intermetallic Mn$_{2}$Zn$_{6}$Al (Fmmm, orthorhombic)
functional: r2SCAN
magnitude of the Al quadrupole coupling constant: 6.43 MHz
maximum aluminum nuclear quadrupole resonance (NQR) frequency: 1.89 MHz

intermetallic Sr$_{3}$Au$_{4}$Zn$_{2}$In$_{2}$ (P-3m1, trigonal)
functional: r2SCAN
magnitude of the In quadrupole coupling constant: 13.8 MHz
maximum indium nuclear quadrupole resonance (NQR) frequency: 2.31 MHz

SrIr2As2 (I4/mmm)
functional: r2SCAN
magnitude of the As quadrupole coupling constant: 40.9 MHz
maximum arsenic nuclear quadrupole resonance (NQR) frequency: 20.5 MHz

LaBS$_{3}$ (C2/m, monoclinic)
functional: r2SCAN
magnitude of the B quadrupole coupling constant: 0.246 MHz
maximum boron nuclear quadrupole resonance (NQR) frequency: 0.125 MHz

Ba2VSi2O8 (P4bm)
functional: r²SCAN+U
magnitude of the V quadrupole coupling constant: 13.2 MHz
maximum vanadium nuclear quadrupole resonance (NQR) frequency: 2.83 MHz
electric field gradient V$_{zz}$ at Si: 2.96 ×10²¹ V/m²
EFG asymmetry parameter η at the Si site: 0.91

CsLiZn$_{2}$H$_{6}$ (cesium lithium zinc hydride) (C2/c, monoclinic)
functional: r2SCAN
magnitude of the Li quadrupole coupling constant: 0.095 MHz
maximum lithium nuclear quadrupole resonance (NQR) frequency: 0.051 MHz
electric field gradient V$_{zz}$ at Zn: -7.96 ×10²¹ V/m²
EFG asymmetry parameter η at the Zn site: 0.43
magnitude of the Zn quadrupole coupling constant: 23.5 MHz
maximum zinc nuclear quadrupole resonance (NQR) frequency: 6.81 MHz

K$_{3}$Mo$_{2}$O$_{7}$Br (P6$_{3}$/mmc, hexagonal)
functional: r2SCAN
magnitude of the Br quadrupole coupling constant: 4.88 MHz
maximum bromine nuclear quadrupole resonance (NQR) frequency: 2.44 MHz

LaScPd (P4/nmm)
functional: r2SCAN
magnitude of the Sc quadrupole coupling constant: 10.8 MHz
maximum scandium nuclear quadrupole resonance (NQR) frequency: 2.32 MHz
electric field gradient V$_{zz}$ at Pd: 7.11 ×10²¹ V/m²
EFG asymmetry parameter η at the Pd site: 0.00
magnitude of the Pd quadrupole coupling constant: 113 MHz
maximum palladium nuclear quadrupole resonance (NQR) frequency: 34.0 MHz